DFT-r2SCAN predicts that the (201) surface plane of Zr$_{5}$Pt$_{2}$In$_{4}$ (Pbam) has a work function φ of 3.52 eV.

DFT-r2SCAN predicts that the (201) surface of TiSi (P213) has a work function φ of 4.36 eV.

DFT-r2SCAN gives the (111) surface of ZrSb (Cmcm) a work function φ of 4.11 eV.

DFT-r2SCAN gives the (110) surface plane of Ti$_{2}$RuAu$_{2}$ (I4/mmm) a work function φ of 4.59 eV.

DFT-r2SCAN gives the (010) surface of Tm3Ru (Pnma) a work function φ of 2.71 eV.

DFT-r2SCAN predicts that the (010) surface of Ti2GaN (Cmcm) has a work function φ of 4.75 eV.

r2SCAN+rVV10 predicts that the (211) surface plane of Nb$_{2}$VAl (Fm-3m) has a work function φ of 3.83 eV.

DFT-r2SCAN predicts that the (11-21) surface plane of molybdenum diboride (P6$_{3}$/mmc) has a work function φ of 3.92 eV.